[vdW-DF-C09] Ti3MoRh [Cmcm], (001) slab, 4.4 Å film: density of electronic states g(E) within roughly 0.2 eV on either side of the Fermi level = 0.930 states/eV per atom
[HSE06] Ca2Nb2O7 [C2/m], (110) slab, 5.5 Å film: ⟨dNN⟩ = 1.912 angstrom, film thickness (nucleus to nucleus) = 4.540 angstrom, separation of the closest pair of atoms = 1.811 angstrom
[MS2] Pb3Si3C4Ge2 [Cm] (remark: doubtful: it includes the strain energy of another functional's geometry): ΔEf = 0.76 eV per atom
[rSCAN] Ta2NbSi2 [P4/mbm] (remark: doubtful: it includes the strain energy of another functional's geometry): energy relative to the composition-weighted average of Nb3Si2 and Ta3Si2 in their P4/mbm forms = 20.29 meV/atom
[PBEsol] GaAl5N5P [R3]: a-axis length = 5.624 angstrom, cell parameter along the c axis = 15.71 angstrom
[PBEsol] Ca4OCl6 [P63mc], S substituting for O, 1 in 4: substitution energy E_sub = 3.32 eV
[EV93] GeSi3 [Pmmn], (001) surface, 5.5 Å film, hydrogen-capped: EA = 2.89 eV
[r2SCAN] ordered Ge0.75Si0.25 [R-3], As-for-Si substitution (As_Si), 1 in 16: density of electronic states g(E) within roughly 0.4 eV on either side of the Fermi level = 0.184 states/eV per atom
[PBEsol] Ca2AlGeAs [P21/m], (010) slab, 12.7 Å film: computed minimum direct band gap = 0.515 eV
[SG4] ScOCl [Pmmn], sheet, 2 layers: me* = 1.19 mₑ
[HSE06] Ta2Nb7 [C2/m]: density of electronic states g(E) within roughly 0.2 eV on either side of the Fermi level = 1.191 states/eV per atom
[HSE06+D3] MgPb2I6 [C2/m], two-dimensional structure, 1 layer: EA = 3.32 eV
[PBEsol] Y8Pt3PSe4 [R-3m]: a-axis length = 7.956 angstrom, cell parameter along the c axis = 20.49 angstrom
[MS1] LaPd5 [Cmmm]: density of electronic states g(E) within roughly 0.4 eV on either side of the Fermi level = 0.717 states/eV per atom
[r2SCAN] SrFe2NAs [Cmcm]: lowest zone-center optical phonon frequency (negative if imaginary) = 134.1 1/cm
[r2SCAN] CaCu2Ga3 [P6/mmm], Pt-for-Cu substitution (Pt_Cu), 1 in 12: a-axis length = 5.327 angstrom, cell parameter along the c axis = 4.066 angstrom, average of the 6 shortest interatomic distances from the doping site = 2.584 angstrom, relative change in volume per atom = 0.778 %